Simulation summary

HSE06 at r2SCAN's lattice run on zircon-type HfSiO₄, pair made of antisite Si on the Hf sublattice and antisite Si on the Hf sublattice (Si_{Hf}–Si_{Hf}), C1 geometry, q = +3 (remark: further local modes may be missing) finished: mean distance from Si to 2 O neighbours (for the other of the defect's two Si) = 1.597 Å, mean distance from Si to 3 O neighbours (for one of the defect's two Si) = 1.611 Å
DFT (r2SCAN) run on Al₃Ni (Pnma), pair made of the O interstitial and an Al vacancy defect (Oᵢ–v_{Al}), Al vacancy at Wyckoff 8d (remark: not checked against measurements; a lower pair with a displaced host atom isn't counted; only metastable, as the same atoms are lower as a pair) finished: formation energy relative to that of O's most stable site (extreme Al-rich limit, where a native defect costs no energy) = 2.68 eV, formation energy relative to that of O's most stable site (extreme Ni-rich limit, where a native defect costs no energy) = 1.11 eV, formation energy relative to that of O's most stable site (chemical potentials midway between their two extremes) = 1.43 eV
DFT (LDA) run on bilayer of boron phosphide on WSSe (S-W-Se from the bottom) in AbA Ab stacking, stacking notation starts at the bottom, capitals mark anions, common in-plane lattice imposed on the layers (remark: not checked against measurements) finished: energy relative to AbA Bc stacking = 47.41 meV per unit cell, interlayer spacing between the facing atomic planes = 3.639 Å, electrostatic potential step (vacuum above minus below) = 742.7 mV
RPBE on r2SCAN geometries run on Ta₂N (P3̄1m), Ga impurity, Δμi ≤ 0 and vacancy E_f ≥ 0 as the only bounds on the rich limits, no limits from other compounds (remark: the same calculation in r2SCAN missed its lab check) finished: equilibrium activation energy of diffusion by Ta vacancies, from its most stable site (Ta-rich) = 5.26 eV, equilibrium activation energy of diffusion by Ta vacancies, from its most stable site (N-rich) = 4.09 eV